Relaxed structures from a DFT study of these cases:
- the reaction Hf* + Cl* + CH3COOH(g) → Hf(CH3COO)* + HCl(g) at a top Hf atom (originally bonded to 4 O and 3 Cl) on chlorinated monoclinic HfO2(-111), with 9.2 Cl per nm²
- the reaction Hf(CH3COO)* + 3 Cl* → Hf vacancy + HfCl3(CH3COO)(g) at a top Hf atom (originally bonded to 4 O and 3 Cl) on chlorinated monoclinic HfO2(-111), with 9.2 Cl per nm²
- the reaction Hf* + 4 Cl* → Hf vacancy + HfCl4(g) at a top Hf atom (originally bonded to 4 O and 3 Cl) on chlorinated monoclinic HfO2(-111), with 9.2 Cl per nm²
- the reaction Hf* + 4 Cl* + CH3COOH(g) → Hf vacancy + HfCl3(CH3COO)(g) + HCl(g) at a top Hf atom (originally bonded to 4 O and 3 Cl) on chlorinated monoclinic HfO2(-111), with 9.2 Cl per nm²
- a top Hf atom (originally bonded to 4 O and 3 Cl) carrying 1 CH3COO (the surface has 1 Cl fewer) on chlorinated monoclinic HfO2(-111), with 9.2 Cl per nm²

They can include metastable forms and reference structures, such as a clean host or a free molecule. Learned potentials proposed many of the starting structures, and made any amorphous part.

A slab (C2Cl23H3Hf36O62), relaxed in r2SCAN+rVV10 with the first 42 atoms held:
126
Lattice="11.8704 0 0 -4.9449 11.0328 0 0 0 30" pbc="T T F"
Cl 4.511 2.11 6
Cl -1.092 5.788 6.001
Cl 5.171 9.465 6
Cl -0.351 2.509 6.469
Cl 5.913 6.187 6.468
Cl 0.31 9.863 6.469
Cl 7.944 3.608 6.684
Cl 2.34 7.286 6.684
Cl -3.265 10.963 6.684
Cl 7.888 0.628 6.99
Cl 2.283 4.305 6.99
Cl -3.322 7.982 6.99
O 10.39 0.469 8.192
Hf 9.594 2.335 8.177
O 4.785 4.146 8.191
Hf 3.989 6.012 8.177
O -0.821 7.824 8.192
Hf -1.616 9.69 8.177
Hf 3.752 2.41 8.281
Hf -1.853 6.087 8.281
Hf 4.413 9.765 8.281
O 4.139 0.48 8.472
O -1.466 4.158 8.473
O 4.799 7.835 8.473
Hf 6.124 0.074 8.667
Hf 0.519 3.752 8.666
Hf 6.784 7.429 8.666
O 1.78 2.051 8.759
O 8.045 5.729 8.76
O 2.44 9.406 8.759
Hf 0.452 0.42 8.874
Hf 6.717 4.098 8.874
Hf 1.112 7.775 8.874
O 5.896 2.092 9.122
O 0.29 5.77 9.121
O 6.556 9.447 9.121
O -0.585 2.196 9.509
O 5.681 5.873 9.509
O 0.076 9.551 9.509
O 8.383 2.891 9.671
O 2.777 6.569 9.671
O -2.828 10.246 9.671
O 3.763 2.933 10.382
O -1.877 6.594 10.396
O 4.451 10.291 10.403
O 6.632 0.2 10.739
O 1.01 3.849 10.737
O 7.28 7.543 10.752
O 0.249 0.295 11.007
O 6.5 3.971 10.974
O 0.877 7.643 10.994
Hf 5.454 2.018 11.255
Hf -0.187 5.702 11.274
Hf 6.115 9.371 11.286
O 4.196 0.407 11.438
O 4.852 7.767 11.415
O -1.421 4.081 11.48
Hf -0.262 2.315 11.632
Hf 5.978 5.971 11.56
Hf 0.382 9.658 11.622
Hf 8.519 3.488 11.718
Hf 2.915 7.174 11.699
Hf -2.67 10.832 11.68
O 4.06 5.373 11.81
O -1.557 9.042 11.831
O 9.68 1.692 11.86
Hf 8.412 0.08 11.964
Hf 2.834 3.76 11.982
Hf -2.787 7.402 12.013
O 2.438 9.209 12.246
O 1.786 1.855 12.353
O 7.921 5.526 12.397
O 7.252 1.934 12.5
O 1.577 5.561 12.46
O -3.965 9.263 12.549
O 4.511 2.82 12.836
O -1.149 6.499 12.891
O 5.167 10.145 12.929
O 0.498 10.147 13.607
O -0.126 2.799 13.654
O 3.04 7.264 13.736
O 8.885 3.605 13.818
O -2.33 10.97 13.771
Cl 5.699 6.647 13.992
O 3.089 11.011 14.106
O 2.712 3.935 14.211
O -3.226 7.336 14.208
Hf 2.173 9.028 14.375
Hf 1.476 1.656 14.451
O 6.498 3.809 14.545
Hf 1.844 5.777 14.53
O 0.221 0.073 14.603
Hf 7.655 1.994 14.626
Hf 7.803 5.353 14.592
Hf -3.386 9.378 14.608
O 0.785 7.568 14.694
Hf 4.599 3.14 14.908
O -1.461 8.96 14.942
Hf 5.129 10.671 14.909
O 9.742 1.554 15.003
O 0.06 5.104 15.015
Hf -1.135 6.938 15.049
O 5.754 1.416 15.067
Hf -1.333 3.538 15.147
Hf -0.638 10.9 15.139
O 3.292 1.669 15.338
O -2.324 5.285 15.525
O 3.87 9.036 15.571
Cl 6.68 8.74 16.161
O 7.003 5.884 16.501
Cl 1.118 9.922 16.644
Cl 0.441 2.546 16.655
Cl 2.74 6.429 16.834
Cl 8.32 2.956 16.881
Cl -2.616 10.557 16.866
Cl 4.621 3.823 17.199
Cl -1.034 7.168 17.45
Hf 4.344 8.332 17.377
Cl 4.902 10.795 17.614
C 6.658 6.129 17.674
O 5.63 6.869 17.933
H 8.486 5.611 18.598
C 7.421 5.597 18.828
H 7.123 4.553 18.963
Cl 3.147 8.563 19.355
H 7.196 6.154 19.734

A slab (C2Cl23H3Hf36O62), relaxed in r2SCAN+rVV10 with the first 42 atoms held:
126
Lattice="11.8704 0 0 -4.9449 11.0328 0 0 0 30" pbc="T T F"
Cl 4.511 2.11 6
Cl -1.092 5.788 6.001
Cl 5.171 9.465 6
Cl -0.351 2.509 6.469
Cl 5.913 6.187 6.468
Cl 0.31 9.863 6.469
Cl 7.944 3.608 6.684
Cl 2.34 7.286 6.684
Cl -3.265 10.963 6.684
Cl 7.888 0.628 6.99
Cl 2.283 4.305 6.99
Cl -3.322 7.982 6.99
O 10.39 0.469 8.192
Hf 9.594 2.335 8.177
O 4.785 4.146 8.191
Hf 3.989 6.012 8.177
O -0.821 7.824 8.192
Hf -1.616 9.69 8.177
Hf 3.752 2.41 8.281
Hf -1.853 6.087 8.281
Hf 4.413 9.765 8.281
O 4.139 0.48 8.472
O -1.466 4.158 8.473
O 4.799 7.835 8.473
Hf 6.124 0.074 8.667
Hf 0.519 3.752 8.666
Hf 6.784 7.429 8.666
O 1.78 2.051 8.759
O 8.045 5.729 8.76
O 2.44 9.406 8.759
Hf 0.452 0.42 8.874
Hf 6.717 4.098 8.874
Hf 1.112 7.775 8.874
O 5.896 2.092 9.122
O 0.29 5.77 9.121
O 6.556 9.447 9.121
O -0.585 2.196 9.509
O 5.681 5.873 9.509
O 0.076 9.551 9.509
O 8.383 2.891 9.671
O 2.777 6.569 9.671
O -2.828 10.246 9.671
O 3.759 2.928 10.375
O -1.865 6.609 10.382
O 4.443 10.273 10.417
O 6.637 0.189 10.746
O 1.003 3.852 10.733
O 7.273 7.555 10.754
O 0.235 0.286 10.999
O 6.493 3.965 10.967
O 0.887 7.654 10.998
Hf 5.452 2.014 11.231
Hf -0.173 5.712 11.29
Hf 6.101 9.367 11.301
O 4.836 7.753 11.431
O 4.21 0.415 11.471
O -1.412 4.081 11.483
Hf 5.965 5.974 11.541
Hf -0.27 2.3 11.63
Hf 0.399 9.661 11.643
Hf 8.533 3.455 11.667
Hf -2.678 10.846 11.684
O 9.669 1.672 11.835
O 4.066 5.359 11.845
Hf 2.893 7.149 11.761
O -1.544 9.071 11.819
Hf 8.408 0.061 11.99
Hf 2.767 3.787 11.955
Hf -2.768 7.459 11.981
O 1.775 1.845 12.314
O 7.975 5.506 12.304
O 2.448 9.177 12.307
O 7.24 1.941 12.494
O 1.584 5.582 12.476
O -3.953 9.298 12.549
O 4.499 2.848 12.814
O -1.134 6.561 12.868
O 5.165 10.138 12.957
O -0.17 2.728 13.644
O 0.511 10.111 13.644
O 8.903 3.593 13.766
O 3.043 7.219 13.846
O -2.328 11.019 13.793
Cl 5.818 6.709 13.944
O 2.536 3.792 14.106
O -3.204 7.34 14.141
O 3.075 11.027 14.107
Hf 1.5 1.698 14.441
Hf 7.879 5.341 14.363
O 6.505 3.867 14.544
Hf 2.193 9.013 14.453
O 0.228 0.081 14.646
Hf 7.649 2.005 14.624
Hf -3.421 9.38 14.648
Hf 1.898 5.712 14.742
Hf 4.571 3.169 14.759
O -0.006 5.086 14.825
O 0.839 7.526 14.876
O -1.468 8.971 14.92
O 5.732 1.466 15.05
O 9.71 1.573 15.029
Hf -1.13 6.944 15.021
Hf 5.14 10.682 14.951
Hf -1.335 3.549 15.126
Hf -0.667 10.925 15.137
O 3.309 1.742 15.423
O 9.483 5.3 15.505
O 3.809 9.225 15.749
Cl 4.21 5.125 16.207
Cl 6.692 8.605 16.154
Cl 0.433 2.591 16.638
Cl 1.049 10.016 16.695
Cl 8.195 3.02 16.874
O 1.513 5.591 16.872
Cl -2.602 10.564 16.872
Cl -1.203 7.214 17.429
O 2.524 7.46 17.371
Cl 10.1 0.035 17.617
C 1.853 6.427 17.735
Hf 3.828 8.971 17.801
Cl 5.281 7.541 18.914
C 1.551 6.222 19.17
H 0.866 5.392 19.304
H 1.14 7.14 19.59
Cl 2.626 9.826 19.611
H 2.496 6.024 19.686

A slab (C2Cl23H3Hf36O62), relaxed in r2SCAN+rVV10 with the first 42 atoms held:
126
Lattice="11.8704 0 0 -4.9449 11.0328 0 0 0 30" pbc="T T F"
Cl 4.511 2.11 6
Cl -1.092 5.788 6.001
Cl 5.171 9.465 6
Cl -0.351 2.509 6.469
Cl 5.913 6.187 6.468
Cl 0.31 9.863 6.469
Cl 7.944 3.608 6.684
Cl 2.34 7.286 6.684
Cl -3.265 10.963 6.684
Cl 7.888 0.628 6.99
Cl 2.283 4.305 6.99
Cl -3.322 7.982 6.99
O 10.39 0.469 8.192
Hf 9.594 2.335 8.177
O 4.785 4.146 8.191
Hf 3.989 6.012 8.177
O -0.821 7.824 8.192
Hf -1.616 9.69 8.177
Hf 3.752 2.41 8.281
Hf -1.853 6.087 8.281
Hf 4.413 9.765 8.281
O 4.139 0.48 8.472
O -1.466 4.158 8.473
O 4.799 7.835 8.473
Hf 6.124 0.074 8.667
Hf 0.519 3.752 8.666
Hf 6.784 7.429 8.666
O 1.78 2.051 8.759
O 8.045 5.729 8.76
O 2.44 9.406 8.759
Hf 0.452 0.42 8.874
Hf 6.717 4.098 8.874
Hf 1.112 7.775 8.874
O 5.896 2.092 9.122
O 0.29 5.77 9.121
O 6.556 9.447 9.121
O -0.585 2.196 9.509
O 5.681 5.873 9.509
O 0.076 9.551 9.509
O 8.383 2.891 9.671
O 2.777 6.569 9.671
O -2.828 10.246 9.671
O 3.775 2.917 10.354
O -1.877 6.606 10.408
O 4.447 10.29 10.415
O 6.642 0.193 10.74
O 0.993 3.859 10.725
O 7.284 7.558 10.761
O 0.226 0.274 10.995
O 6.497 3.974 10.976
O 0.888 7.656 10.994
Hf 5.476 1.999 11.225
Hf -0.203 5.718 11.278
Hf 6.111 9.374 11.301
O 4.838 7.764 11.381
O 4.213 0.407 11.46
O -1.429 4.089 11.483
Hf -0.283 2.297 11.618
Hf 5.977 5.983 11.564
Hf 8.512 3.495 11.718
Hf 2.917 7.187 11.711
Hf 0.398 9.657 11.65
Hf -2.671 10.828 11.675
O -1.542 9.051 11.836
O 9.663 1.694 11.862
Hf 2.779 3.762 11.894
O 4.067 5.362 11.866
Hf 8.417 0.066 11.99
Hf -2.782 7.425 12.039
O 1.767 1.824 12.274
O 2.458 9.199 12.289
O 7.932 5.54 12.387
O 1.578 5.58 12.449
O 7.233 1.937 12.505
O -3.942 9.287 12.564
O 4.495 2.82 12.791
O -1.105 6.544 12.91
O 5.161 10.146 12.947
O -0.145 2.799 13.616
O 0.534 10.111 13.643
O 8.839 3.616 13.813
O 3.049 7.238 13.76
O -2.306 11.017 13.785
Cl 5.809 6.853 13.944
O 2.513 3.737 13.999
O 3.092 11.026 14.145
O -3.193 7.369 14.221
Hf 1.511 1.71 14.407
Hf 1.896 5.701 14.507
Hf 2.24 9.011 14.466
O 0.233 0.1 14.599
Hf 7.645 2.022 14.628
O 6.431 3.895 14.561
Hf 7.811 5.399 14.58
Hf -3.364 9.408 14.642
Hf 4.536 3.182 14.722
O -1.422 8.978 14.93
Hf 5.135 10.701 14.948
O 5.718 1.498 15.03
O 9.732 1.6 14.984
O 0.099 5.096 15.019
O 0.919 7.507 14.956
Hf -1.32 3.544 15.106
Hf -1.076 6.953 15.088
Hf -0.62 10.939 15.144
O 3.303 1.75 15.405
O -2.286 5.297 15.465
O 3.924 9.034 15.654
Cl 3.63 5.028 16.261
Cl 6.77 8.914 16.348
O 7.086 5.896 16.476
Cl 0.425 2.543 16.63
Cl 1.117 10.064 16.663
Cl 8.213 3.021 16.869
Cl -2.509 10.586 16.887
Cl 9.579 0.031 17.508
Cl -1.195 7.194 17.476
C 6.573 6.18 17.58
O 5.447 6.781 17.634
Hf 4.442 8.535 17.637
Cl 2.423 7.553 18.221
H 8.31 5.678 18.689
C 7.243 5.81 18.851
H 6.817 4.862 19.192
H 7.034 6.562 19.611
Cl 5.29 8.943 19.811
